{"compound": "Cs3RbPb4", "space_group": "Cmcm, orthorhombic", "method": "HSE", "calculated direct band gap [eV]": 0.70}
{"compound": "C14 VBe2", "space_group": "P63/mmc, hexagonal", "method": "BEEF-vdW", "net magnetization [μB/atom]": 0.0}
{"compound": "Si5As3H", "space_group": "C2/m, monoclinic", "system": "gap: G0W0, wavelength: 589, thickness: 500", "method": "G0W0 from r2SCAN", "one-shot GW gap Eg to which the spectrum is adjusted [eV]": 1.81}
{"compound": "KAlS2", "space_group": "P212121, orthorhombic", "method": "r2SCAN+rVV10", "net magnetization [μB/atom]": 0.0}
{"compound": "HoNiIn", "space_group": "P-62m", "method": "r²SCAN", "enthalpy of formation [eV atom⁻¹]": -0.6}
{"compound": "Pb2LuNbO6", "space_group": "R3", "method": "r2SCAN+rVV10", "mass density [g/cc]": 9.14, "formation energy with respect to competing phases [meV per atom]": 26, "E_coh [eV atom⁻¹]": 6.04}
{"compound": "Dion–Jacobson CsNdTa2O7", "space_group": "P4/mmm, tetragonal", "method": "r²SCAN", "enthalpy of formation [eV atom⁻¹]": -3.2}
{"compound": "Ag3HgVO4", "space_group": "P1", "method": "r²SCAN", "cell volume per atom [Å3/atom]": 15}
{"compound": "YCu3Ni4O12", "space_group": "Im-3", "method": "r²SCAN", "maximum local magnetic moment [Bohr magnetons]": 0.90, "net magnetization [T]": 0.25, "modulus of the electron spin polarization P(EF) [%]": 100, "energetic preference for ferromagnetism over the lowest-lying alternative ordering [meV per magnetic atom]": 62}
{"compound": "FeNiAl2", "space_group": "Fm-3m", "method": "GGA-PBE", "cell volume per atom [Å3/atom]": 12}
{"compound": "PtAu3", "space_group": "R-3m", "method": "r²SCAN", "enthalpy of formation [eV atom⁻¹]": 0.0}
{"compound": "MnCrO3", "space_group": "Pna21", "method": "r2SCAN+U", "cell volume per atom [Å3/atom]": 10}
{"compound": "Na2BaCoV2O8", "space_group": "P-3", "method": "r2SCAN+U", "calculated energy band gap [eV]": 2.8}
{"compound": "SrB2O4 (strontium metaborate)", "space_group": "Aea2, orthorhombic", "method": "r2SCAN+rVV10", "net magnetization [μB/atom]": 0.0}
{"compound": "low-temperature clinopyroxene LiVSi2O6", "method": "r2SCAN+U", "maximum local magnetic moment [Bohr magnetons]": 1.50, "net magnetization [T]": 0.00, "energetic preference for ferromagnetism over the lowest-lying alternative ordering [meV per magnetic atom]": -16}
{"compound": "Os8In2P", "space_group": "P4/mmm, tetragonal", "method": "r²SCAN", "mass density [g/cc]": 17.59, "formation energy with respect to competing phases [meV per atom]": 700, "E_coh [eV atom⁻¹]": 6.05, "density of states at the Fermi level [per eV per atom]": 0.90}